* CTaV (P3m1), neutral Ta on the vanadium site (Ta_V), supercell of 27 atoms: r²SCAN mean outward relaxation of the nearest neighbours around the defect 0.032 Å, largest host-atom relaxation distance 0.033 Å
* AgCuLa2Sb4 (P-4m2), neutral Ag on the Sb site (AgSb) (site 2 of 3), supercell of 32 atoms: GGA-PBE mean outward relaxation of the nearest neighbours around the defect -0.017 Å, largest host-atom relaxation distance 0.096 Å
* GeMg4N8Si2Sn (P1), neutral Si vacancy (VSi) (site 1 of 2), supercell of 32 atoms: GGA-PBEsol mean outward relaxation of the nearest neighbours around the defect 0.277 Å, largest host-atom relaxation distance 0.428 Å
* SnGeO4 (Pnc2), neutral Ge-on-Sn antisite, 24-atom cell: r²SCAN mean outward relaxation of the nearest neighbours around the defect -0.106 Å, largest host-atom relaxation distance 0.146 Å